With HSE, we obtain for V_Cu× (next to 12 Cu) in Cu₇Ge (space group Fm3̄m) (calculated in a cell of 32 atoms) an average DOS within approximately ±0.4 eV of the Fermi level of 0.209 states/eV per atom.